Computed values

Task: estimate the r²SCAN+D3(BJ) result for VSnS2Se2 [P3m1].
Answer: formation energy -0.66 eV per atom

Q: What does SevenNet-0 (machine-learned potential) give for orthorhombic Ag3Na3P2 [Pmmm]?
A: The formation energy is -0.04 eV per atom.